Calculated properties

crystal, symmetry, case, functional, remark, WF [eV]
intermetallic ZrNi2Al5(100) surface, I4/mmm, 6.0 Å slab, r2SCAN+SOC, "doubtful: the k-mesh, or the interpolation on it, may be too coarse", 4.5
BaSrCa2Sb2O(100) surface, I4mm, 12.0 Å slab, PBEsol, -, 3.0
WSi, P4/nmm, "(100) surface, 11.0 Å film", rev-vdW-DF2, -, 4.6
Sc3S2 (scandium sulfide), R-3c, "(0001) slab, 5.8 Å slab", HSE06, -, 4.3